Computed values

| Crystal | Space group | Theory | Result |
|---|---|---|---|
| Rb2BrCl5 | Pmc21 | HSE06 | calculated E_g^dir 3.71 eV; calculated band gap including spin-orbit coupling 3.67 eV |
| Li5NbO5 | C2/m | r2SCAN | K_0 108 GPa |
| Li2TiPdAg10B4 | P3m1 | r2SCAN | mean atomic volume 14 Å³ per atom |
| Ba2Y9P8 | P-3m1 | r2SCAN+rVV10 | ΔE_f -1.6 eV per atom |